Computed values

Mo8NbTa2 in C2/m was studied in r²SCAN, where its states at the Fermi level equals 0.49 per eV per atom.

Within r²SCAN, InS2Sc in R-3m is found to have an electron density of states mass of 1.9 m_e, an effective density of conduction states at 300 K of 6.5e+19 per cm³, a distance to the next conduction band of 0.30 eV, a hole mass of 0.31 m_e, a hole density of states mass of 0.41 m_e and an effective density of valence states at 300 K of 6.6e+18 per cm³.

Within r²SCAN, FO4RbS in P-1 is found to have an energy of formation of -1.42 eV per atom.

Within r²SCAN, BiO6P2 in Cmcm is found to have an interband ε2 (3 eV) of 0.16 and an interband ε2 (5 eV) of 2.7.